Simulation summary

The (110) surface of Zr2Ta2Rh (I4/mmm) (7.0 Å film) was studied in r2SCAN, where its DOS within ~0.2 eV of E$_{F}$ equals 1.040 states/eV per atom.
Within r2SCAN+rVV10, a neutral Sb vacancy in NiSbO2 (C2221) (32-atom cell, from the pure elements) (remark: doubtful: it includes the strain energy of another functional's geometry) is found to have a formation enthalpy of 0.38 eV.
A (010) slab of zinc oxide ZnO (Pbca) (9.6-Å-thick slab) was studied in r2SCAN, where its ionization potential (IP) equals 6.12 eV. Measurements on ZnO (P63mc) find an ionisation energy of 7.47 eV.
Within r2SCAN+SOC, the (010) surface of YRhGa (Pnma) (4.3 Å film) (remark: doubtful: it includes the strain energy of another functional's geometry) is found to have a specific surface energy of 1.43 J/m².